Computed values

1. clean Ta(110), surface Ta atom (bonded to 10 Ta, and to Si and I of the adsorbate; 0.1 Å above the adsorbate-free surface's top heavy atom) beside reacted SiH2I2 (split into SiH (on Ta), H (on Ta) and 2 × I (on Ta)), coverage 0.81 per nm²: r2SCAN on r2SCAN+rVV10 geometries (remark: other products may be lower) ground-state q_Bader(Ta) 0.32 e, q_Bader(Ta) with the core hole (hole charge included) -0.43 e